When a neutral vacancy on the Ag sublattice (site 2 of 3) in intermetallic Ag5Zn2Ga4 (P-1, #2) (33-atom supercell, referenced to the pure elements) is calculated with SOGGA (remark: doubtful: it includes the strain energy of another functional's geometry), the defect formation enthalpy ΔH_f is 0.85 eV.
We ran HSE on an As substitutional on N (site 1 of 3) in Hf6CN5 (R-3, #148) (1 out of 20) and found that its N(E) within ~0.4 eV of E_F is 0.167 states/eV per atom.
We ran GGA-PBEsol on FeCo4Pt (P6/mmm) and found that its unit-cell edge length a is 3.986 Å, its lattice parameter c is 5.025 Å, its density ρ is 11.69 g/cm³, its nearest-neighbor distance averaged over all atoms is 2.372 Å and its shortest interatomic distance is 2.301 Å.
We ran r²SCAN on the (100) surface plane of cobalt vanadium sulfide (CoVS3) (P21/m, #11) (17.5 Å slab) and found that its nearest-neighbor distance averaged over all atoms is 2.234 Å, its height difference between the highest and lowest nuclei in the film is 16.99 Å and its shortest interatomic distance is 2.120 Å.
We ran HSE on the (11-20) surface plane of cadmium zinc sulfide (CdZn2S3) (R3m, #160) (7.8 Å slab) and found that its nearest-neighbor distance averaged over all atoms is 2.322 Å, its height difference between the highest and lowest nuclei in the film is 6.635 Å and its shortest interatomic distance is 2.248 Å.
When the (0001) surface of MgAg3 (P63/mmc) (4.7 Å film) is calculated with r²SCAN, the nearest-neighbor distance averaged over all atoms is 2.874 Å, the height difference between the highest and lowest nuclei in the film is 2.344 Å and the shortest interatomic distance is 2.874 Å.
When the (11-20) surface plane of indium gallium nitride (In3GaN4) (R-3m, #166) (8.0 Å slab) is calculated with GGA-PBEsol, the specific surface energy is 1.63 J/m2.
We ran r2SCAN+SOC on intermetallic VIr2Zn (P4/mmm, #123) and found that its N(E) within ~0.2 eV of E_F is 0.755 states/eV per atom and its average Fermi velocity is 4.549 10⁵ m/s.
When intermetallic Ba4Cu2Au (C2/m, #12) is calculated with r²SCAN (remark: doubtful: the cell and its end members may not have kept one structure), the formation energy referenced to the C2/m phases of Ba4Au3 and Ba4Cu3 is 15.22 meV per atom.
When a Zn substitutional on Al in cerium aluminum carbide (Ce3AlC) (Pm-3m, #221) (1 out of 8) is calculated with PBEsol+SOC (remark: doubtful), the total spin moment m_s of the cell is 7.166 μ_B.
We ran GGA-PBEsol on a neutral vacancy on the Au sublattice in intermetallic Pd9Ni2Au (P4/mmm, #123) (48-atom supercell, referenced to the pure elements) and found that its defect formation enthalpy ΔH_f is 1.64 eV.
We ran HSE on neutral antisite Ti on the vanadium sublattice in titanium vanadium oxide (Ti2VO6) (P42/mnm, #136) (36-atom supercell, referenced to the pure elements) (remark: doubtful: it includes the strain energy of another functional's geometry) and found that its defect formation enthalpy ΔH_f is -1.99 eV.
We ran LDA on titanium vanadium tungsten nitride (TiV2WN2) (Imm2, #44) and found that its theoretical band gap is 0.00 eV.
When ScLuC3N6 (R3, #146) is calculated with GGA-PBEsol, the ε(0) is 10.1.
When a neutral vacancy on the Pd sublattice (site 2 of 5) in intermetallic CrPd14Ga (P4/mmm, #123) (32-atom supercell, referenced to the pure elements) is calculated with PET-OMat-S (machine-learned potential), the defect formation enthalpy ΔH_f is 1.18 eV.
We ran r²SCAN on a neutral Si vacancy (site 3 of 10) in GeSi13C2 (Cm) (32-atom cell) and found that its N(E) within ~0.4 eV of E_F is 0.126 states/eV per atom.